Calculated properties

compound & symmetry & functional & energy relative to the ordered P$\bar{4}$21m structure [meV/atom] \\
\hline
GeSiO4 & Cmmm & rigid-ion Morse (force field) & -0.585 \\